First-principles data

Q: What does r2SCAN+rVV10 give for P6̄2m palladium silicide (0001)/F4̄3m boron phosphide (111)B (remark: this method failed a lab check: work of separation)?
A: The W_sep is 2.70 J/m^2.

Q: What does r2SCAN+rVV10 give for R3̄m thallium bismuth telluride (101̄4)/F4̄3m beryllium telluride (110)?
A: The W_sep is 0.25 J/m^2, the closest atomic contact across the interface is 2.56 angstrom and the dipole-induced potential shift at the interface is -0.28 eV.